{"compound": "gaseous CoCp⁻", "system": "quartet, anion of: (cyclopentadienyl)cobalt", "method": "ωB97X-D3(BJ)", "remark": "a structure keeps a stray imaginary mode", "stockholder (Hirshfeld) charge on Co [e]": -0.38, "net Hirshfeld charge on the C₅H₅ ligand [e]": -0.62, "net Hirshfeld spin population at the Co site": 2.77, "Hirshfeld spin population on the Cp ligand": 0.23}
{"compound": "gaseous CoO2⁻", "system": "quintet, anion of: cobalt dioxide", "method": "ωB97X-D3(BJ)", "stockholder (Hirshfeld) charge on Co [e]": 0.25, "Hirshfeld charge per O atom [e]": -0.62, "net Hirshfeld spin population at the Co site": 2.93, "per-atom O Hirshfeld spin population": 0.53}
{"compound": "gaseous Co(CO)(NO)(PF3)⁺", "system": "doublet, cation of: carbonyl(nitrosyl)(trifluorophosphine)cobalt", "method": "ωB97X-D3(BJ)", "stockholder (Hirshfeld) charge on Co [e]": 0.27, "Hirshfeld charge of the carbonyl ligand [e]": 0.20, "Hirshfeld charge on the nitrosyl ligand [e]": 0.22, "Hirshfeld charge q(PF₃) [e]": 0.31, "net Hirshfeld spin population at the Co site": 1.76, "Hirshfeld spin population on the carbonyl ligand": 0.01}
{"compound": "gaseous Co(OMe)⁺", "system": "quartet, cation of: methoxocobalt", "method": "ωB97X-D3(BJ)", "stockholder (Hirshfeld) charge on Co [e]": 0.96, "methoxo ligand charge (Hirshfeld) [e]": 0.04, "net Hirshfeld spin population at the Co site": 2.54, "Hirshfeld spin population of the methoxide ligand": 0.46}
{"compound": "gaseous Co(EtCp)⁺", "system": "quartet, cation of: (ethylcyclopentadienyl)cobalt", "method": "ωB97X-D3(BJ)", "stockholder (Hirshfeld) charge on Co [e]": 0.60, "q_Hirshfeld(EtCp) [e]": 0.40, "net Hirshfeld spin population at the Co site": 2.48, "Hirshfeld spin population on the ethylcyclopentadienyl ligand": 0.52}
{"compound": "gaseous Co(allyl)(CO)2⁻", "system": "doublet, anion of: (allyl)dicarbonylcobalt", "method": "ωB97X-D3(BJ)", "stockholder (Hirshfeld) charge on Co [e]": -0.07, "Hirshfeld fragment charge q(allyl) [e]": -0.46, "minimum Hirshfeld fragment charge of one carbonyl ligand [e]": -0.25, "most positive carbonyl ligand charge (Hirshfeld) [e]": -0.22, "net Hirshfeld spin population at the Co site": 0.99, "Hirshfeld spin population on the allyl ligand": 0.01}
{"compound": "gaseous Co(MeCp)(CO)⁺", "system": "quartet, cation of: carbonyl(methylcyclopentadienyl)cobalt", "method": "ωB97X-D3(BJ)", "remark": "a ground state's spin is unsure", "stockholder (Hirshfeld) charge on Co [e]": 0.42, "net Hirshfeld charge on the C₅H₄Me ligand [e]": 0.33, "Hirshfeld charge of the carbonyl ligand [e]": 0.25, "net Hirshfeld spin population at the Co site": 2.46, "Hirshfeld spin population (N_α − N_β) of the CpMe moiety": 0.48, "Hirshfeld spin population on the carbonyl ligand": 0.06}
{"compound": "gaseous Co(MeCp)H⁺", "system": "triplet, rearranged, cation of: hydrido(methylcyclopentadienyl)cobalt", "method": "ωB97X-D3(BJ)", "stockholder (Hirshfeld) charge on Co [e]": 0.49, "net Hirshfeld spin population at the Co site": 1.94}